First-principles data

CuZnCrF6 (P-31c) was studied in r²SCAN, where its net magnetic moment equals 0.33 μB per atom.